Calculated properties

When W₃MoO₁₂ (Pm) is calculated with HSE06 (remark: doubtful: two programs disagree under PBEsol), the theoretical smallest direct gap is 2.610 eV.